- wurtzite GaN in P63mc, As on N's site next to interstitial Be, charge +2, Cs symmetry, local vibrational mode: the 4th highest of 7, in a phonon gap: DFT (r2SCAN) fraction of the mode's kinetic energy localized on the defect's Be atom 0.47, KE(N)/KE(mode) for N at 1.71 Å from defect Be (maximum over 3 such atoms) 0.14, KE(N)/KE(mode) for N at 1.71 Å from defect Be (2nd highest ratio of 3 such atoms) 0.10, kinetic energy distribution (KED) fraction for the 3rd most contributing of 3 N atoms located 1.71 Å from the defect Be 0.09, fraction of the mode's kinetic energy on a Ga atom 2.26 Å from the defect's Be atom 0.07, fraction of the mode's kinetic energy on a Ga atom 2.58 Å from the defect's Be atom 0.02
- 4H-SiC in P63mc, Sc on Si's site next to interstitial O, 4H polytype, charge +1, C1 but nearly Cs symmetry, local vibrational mode: the highest of 2, mainly a stretch of C-O: DFT (r2SCAN) (remark: the ground state's spin is unsure) fraction of the mode's kinetic energy on a C atom 1.37 Å from the defect's O atom 0.54, fraction of the mode's kinetic energy localized on the defect's O atom 0.43, vibration angle of the defect's O atom with respect to the c-axis 81 °
- germanium (Ge), pair made of an O interstitial defect and a substitutional B atom, at the measured lattice, charge -1, C1 but nearly Cs symmetry, local vibrational mode: the 2nd highest of 5, shared by the defect's O and B: DFT (r2SCAN) fraction of the mode's kinetic energy localized on the defect's O atom 0.43, fraction of the mode's kinetic energy localized on the defect's B atom 0.41, fraction of the mode's kinetic energy on a Ge atom 1.78 Å from the defect's O atom 0.15, angular deviation from ⟨110⟩ of the motion of the oxygen atom in the defect 14 °
- bixbyite In2O3 in Ia-3, Li on In's site, charge 0, C2 symmetry, local vibrational mode: the 2nd highest of 3, in a phonon gap: DFT (r2SCAN) (remark: less sure, as it changed much in a smaller cell) fraction of the mode's kinetic energy localized on the defect's O atom 0.15, fractional contribution to the kinetic energy of the mode from one oxygen atom located 1.51 Å from the defect oxygen 0.13, mode KE fraction on one nearby O 0.08, KE(O)/KE(mode) for O at 2.23 Å from defect Li (higher ratio of 2 such atoms) 0.02, KE(O)/KE(mode) for O at 2.23 Å from defect Li (lower ratio of 2 such atoms) 0.02
- HZO (HfZrO4) in Pc, No. 7, pair made of W at the Hf position and C at the O position, polar orthorhombic phase, Hf and Zr in alternate (001) planes, charge -1, at a 3-fold site of O, C1 symmetry, local vibrational mode: the only one, mainly a stretch of W-C: DFT (r2SCAN) fraction of the mode's kinetic energy localized on the defect's C atom 0.93, fraction of the mode's kinetic energy on a W atom 1.80 Å from the defect's C atom 0.03